Simulation summary

Sr6ScCr(BO3)6 (R-3)
functional: r²SCAN+U
conduction-band effective mass: 8.00 m₀

AlSCl7 (Pc)
functional: r²SCAN+rVV10
conduction-band effective mass: 19.00 m₀